DFT results

Np3Pd2As2Te [R-3m] by PBE => formation energy per atom -0.63 eV atom⁻¹
Zr3N2Se2I2 [P-3m1] by r2SCAN+rVV10 => formation energy per atom -1.62 eV atom⁻¹
Li8Hg3S7 [C2/m] by r2SCAN => formation energy per atom -1.07 eV atom⁻¹
Cs5Ni2B3O10 [P2] by r2SCAN+U => formation energy per atom -1.89 eV atom⁻¹
Fe3TaO6 [P1] by r2SCAN+U => formation energy per atom -2.13 eV atom⁻¹
Zn2SiS4 [I-42m] by PBE => formation energy per atom -0.74 eV atom⁻¹
KAgVF7 [Imma] by r2SCAN+U => formation energy per atom -2.59 eV atom⁻¹
Gd2PBr2 [P3m1] by r2SCAN+rVV10 => formation energy per atom -1.95 eV atom⁻¹
Fe2TaSi [Fm-3m] by r2SCAN => formation energy per atom -0.29 eV atom⁻¹
CsNa2Mn3As3 [P4/nmm] by r2SCAN => formation energy per atom -0.67 eV atom⁻¹
RbEuV2O7 [R3] by r2SCAN => formation energy per atom -2.74 eV atom⁻¹
LiEuGaS3 [Cmcm] by r2SCAN => formation energy per atom -1.50 eV atom⁻¹
CsK2Lu3O6 [C2/m] by HSE06 => formation energy per atom -2.75 eV atom⁻¹
CaCO3·6H2O [C2/c] by r2SCAN+D3 => formation energy per atom -1.37 eV atom⁻¹
MoCr3Si8 [P4/mmm] by r2SCAN => formation energy per atom -0.29 eV atom⁻¹
W2Ni3Si [R-3m] by r2SCAN => formation energy per atom -0.31 eV atom⁻¹